First-principles data

the gas-phase dissociative ionization e⁻ + SnCl2(OiPr) → SnCl2 + OiPr⁺ (rearranged) + 2 e⁻ | CCSD(T)//ωB97X-D3(BJ) (remark: not checked against measurements) | Eth (thermochemical, 0 K) 7.15 eV
gas-phase dissociative electron attachment e⁻ + LaEt2(OH) → LaEt(OH) + C2H5⁻ | r2SCAN-D4//ωB97X-D3(BJ) (remark: not checked against measurements) | Eth (thermochemical, 0 K) 2.72 eV
gas-phase dissociative ionization e⁻ + Sc(NH2)(OiPr)2 → Sc(OiPr)2⁺ + NH2 + 2 e⁻ | PBE0-D3(BJ)//ωB97X-D3(BJ) (remark: not checked against measurements) | Eth (thermochemical, 0 K) 9.61 eV
gas-phase dissociative ionization e⁻ + HfEt(NMe2)3 → HfEt(NMe2)2 + NMe2⁺ (rearranged) + 2 e⁻ | PBE0-D3(BJ)//ωB97X-D3(BJ) (remark: not checked against measurements) | Eth (thermochemical, 0 K) 9.94 eV